First-principles data

1. Pd14CuGe (Amm2, No. 38): r2SCAN meta-GGA Ge 4p orbital occupancy per atom 2.6, germanium 4p band centre (filled states only, Fermi level at zero) -4.43 eV
2. Ca2Pt4SnSb3 (P-4m2, No. 115): r2SCAN meta-GGA Sb 5s orbital occupancy per atom 1.7, antimony 5s band centre (filled states only, Fermi level at zero) -10.23 eV, Sb 5p orbital occupancy per atom 3.6, antimony 5p band centre (filled states only, Fermi level at zero) -4.10 eV